Task: estimate the r2SCAN result for In2STe2 [Cc].
Answer: ε(0) 12.4

Q: What does r2SCAN give for K2SeS [P63mc] (+3% biaxial strain in the (0001) plane)?
A: The ε(0) is 7.2.

Task: estimate the PBEsol result for orthorhombic barium magnesium fluoride [Cmc21].
Answer: ε(0) 12.0
Experiment gives BaMgF4 (Cmc21) a static permittivity of 10 (film).

Q: What does r2SCAN+D4 give for trigonal BaMg2P2O8 [P-3]?
A: The ε(0) is 8.1.

Task: estimate the PBEsol result for trigonal Ba-Ca-Bi compound BaCa2Bi2 [P-3m1] (remark: doubtful).
Answer: ε(0) 15.5

Task: estimate the r2SCAN result for monoclinic LaBiO2Se [P21/m] (ε = +3% along [001], all other strain components zero).
Answer: ε(0) 34.6

Q: What does PBEsol give for FrCsAt2 [P4/mmm]?
A: The ε(0) is 8.2.

Q: What does r2SCAN give for rhombohedral beryllium cadmium zinc sulfide (BeCdZn2S4) [R3m]?
A: The ε(0) is 8.9.

Task: estimate the r2SCAN result for rhombohedral indium aluminum phosphide (In3Al4P7) [R3m].
Answer: ε(0) 10.6

Q: What does r2SCAN give for CaMg3P2N6 [P1]?
A: The ε(0) is 9.6.

Task: estimate the r2SCAN result for rhombohedral lead hafnium titanium oxide (Pb2HfTiO6) [R3].
Answer: ε(0) 17.9

Q: What does r2SCAN give for rhombohedral rubidium cesium bromide (RbCsBr2) [R-3m]?
A: The ε(0) is 5.0.

Task: estimate the r2SCAN result for tetragonal Fr2NaScBr2Cl4 [I4/mmm].
Answer: ε(0) 7.6

Q: What does r2SCAN+D3(BJ) give for trigonal potassium scandium selenide (KScSe2) [P-3m1]?
A: The ε(0) is 13.3.

Q: What does PBEsol give for trigonal lithium mercury bismuth fluoride (LiHgBiF6) [P3] (uniaxial strain ∥ [0001]: +1%) (remark: doubtful: two programs disagree under PBEsol)?
A: The ε(0) is 31.8.

Task: estimate the PBEsol result for triclinic BeCdGeS3O [P1] ((010) biaxial strain, ε = +1%).
Answer: ε(0) 10.0

Q: What does PBEsol give for tetragonal magnesium cadmium mercury selenide (Mg2CdHgSe4) [I-4] (remark: doubtful)?
A: The ε(0) is 10.8.

Q: What does PBEsol give for cubic calcium zirconium selenide (Ca6ZrSe8) [Fm-3m] ((111) biaxial strain, ε = +1.2%)?
A: The ε(0) is 14.1.

Q: What does r2SCAN+D3(BJ) give for trigonal InAl3P3As [P3m1]?
A: The ε(0) is 10.2.

Task: estimate the r2SCAN result for orthorhombic Ca4NSbTe [Cmcm].
Answer: ε(0) 17.5

Task: estimate the PBEsol result for monoclinic cesium scandium indium telluride (Cs2ScInTe4) [C2].
Answer: ε(0) 9.2

Q: What does LDA give for trigonal rubidium silver telluride (RbAg3Te2) [P-3m1]?
A: The ε(0) is 8.5.

Task: estimate the GAM result for rhombohedral InAl4P4Sb [R3m] (remark: doubtful).
Answer: ε(0) 11.2

Q: What does r2SCAN give for trigonal calcium zinc fluoride (Ca2ZnF6) [P-3m1]?
A: The ε(0) is 89.6.

Q: What does PBEsol give for monoclinic cesium lanthanum yttrium sulfide (Cs3LaY2S6) [Cm] (constrained to the Cs3LaSc2S6 lattice)?
A: The ε(0) is 11.9.

Task: estimate the PBEsol result for orthorhombic Be2Cd2SeTe3 [Fmm2].
Answer: ε(0) 10.7

Task: estimate the r2SCAN result for trigonal cesium yttrium mercury fluoride (CsYHgF6) [P312] (uniaxial strain ∥ [0001]: +1%).
Answer: ε(0) 6.9

Task: estimate the r2SCAN+D4 result for Li2HgBr4 [I-42m] (at 0.5 GPa).
Answer: ε(0) 6.6

Q: What does PBEsol give for tetragonal francium gallium oxide (FrGaO2) [I-42d] ((001) biaxial strain, ε = -2.4%)?
A: The ε(0) is 15.3.

Q: What does PBEsol give for LuIn2Ga2N5 [Imm2] (remark: doubtful)?
A: The ε(0) is 12.7.

Q: What does PBEsol give for tetragonal AgPbSeF [P4/nmm] ((001) biaxial strain, ε = -1.5%)?
A: The ε(0) is 54.6.

Task: estimate the PBEsol result for rhombohedral scandium lithium selenide (ScLiSe2) [R3m].
Answer: ε(0) 16.0